DFT results

When monoclinic Ag1 As1 O3 (C2/m) is calculated with r²SCAN, the total magnetic moment per atom is 0.00 μB/atom.

We ran r²SCAN on PtSbAs (P213) and found that its modulus of rigidity (G) is 82 GPa and its E is 204 GPa.

When VTc2Rh (Cmcm) is calculated with r²SCAN, the total magnetic moment per atom is 0.00 μB/atom.

When Rb4TiTe4 (I-42m) is calculated with r2SCAN+rVV10, the enthalpy of formation is -1.03 eV atom⁻¹.

When rhombohedral Al3 Ni1 O8 Zn2 (R3m) is calculated with r2SCAN+U, the maximum magnetic moment on an individual atom is 1.77 μB, the magnetization is 0.26 T, the spin polarization ratio at the Fermi energy (absolute value) is 99 % and the energy change from FM to the most stable non-FM ordering is 31 meV per magnetic atom.

When VTcI6 (Pmn21) is calculated with r2SCAN+rVV10, the enthalpy of formation is -0.49 eV atom⁻¹.

When orthorhombic Be1 Os1 Si1 (Pnma) is calculated with r²SCAN, the D$_{calc}$ is 10.58 g/cm3 and the crystal binding energy relative to isolated atoms is 5.93 eV atom⁻¹.

When orthorhombic Ba1 Te3 Zr1 (Pnma) is calculated with r2SCAN+rVV10, the D$_{calc}$ is 5.89 g/cm3, the energy above the convex hull of competing phases is 41 meV/atom and the crystal binding energy relative to isolated atoms is 4.58 eV atom⁻¹.

We ran r²SCAN on tetragonal O12 Os2 Sr3 Tc2 (P$\bar{4}$) and found that its enthalpy of formation is -2.04 eV atom⁻¹.

We ran r²SCAN on tetragonal B4 Fe1 Ni1 Ta4 (P4/mnc) and found that its enthalpy of formation is -0.69 eV atom⁻¹.

We ran PBE on trigonal Ag9 Se6 Tl5 (P312) and found that its total magnetic moment per atom is 0.00 μB/atom.

When NbCo4Be2Si2 (I4/mmm) is calculated with r²SCAN, the energy above the convex hull of competing phases is 30 meV/atom and the N(E$_{F}$) is 0.32 per eV per atom.